Computed values

1. pristine (110) face of RuAl, ordered monolayer of the amine C10H6F17N (R-NH2 → RNH2*, R = 1H,1H,2H,2H-perfluorodecyl), 2.28 molecules per nm², 2 per cell: BEEF-vdW on rev-vdW-DF2 geometries (remark: not checked against measurements; r2SCAN+rVV10's magnetism here may be an artefact) reaction energy per molecule (from the uncoated surface and the gas, negative if favourable) -1.60 eV, work function of the uncoated surface 4.92 eV
2. bare WC(0001), ending in W, ordered monolayer of the carboxylic acid C7H6O2 (R-COOH → RCOO* + ½ H2, R = phenyl), 4.55 molecules per nm², 2 per cell: rev-vdW-DF2 (remark: not checked against measurements) reaction energy per molecule (from the uncoated surface and the gas, negative if favourable) -2.39 eV, reaction energy per area (from the uncoated surface and the gas, negative if favourable) -10.9 eV/nm², work function of the uncoated surface 5.12 eV
3. pristine (10-10) face of GaN, ordered monolayer of the carboxylic acid C7HF5O2 (R-COOH → RCOO* + H*, R = pentafluorophenyl, H* on a surface anion), 3.04 molecules per nm², 1 per cell: BEEF-vdW on rev-vdW-DF2 geometries (remark: not checked against measurements) reaction energy per molecule (from the uncoated surface and the gas, negative if favourable) -3.57 eV
4. bare Al(111), ordered monolayer of the phosphonic acid C12H27O3P (R-PO(OH)2 → RPO3H* + ½ H2, R = dodecyl), 3.63 molecules per nm², 1 per cell: r2SCAN+rVV10 on rev-vdW-DF2 geometries (remark: not checked against measurements; a thicker slab binds a little more weakly) reaction energy per molecule (from the uncoated surface and the gas, negative if favourable) -3.44 eV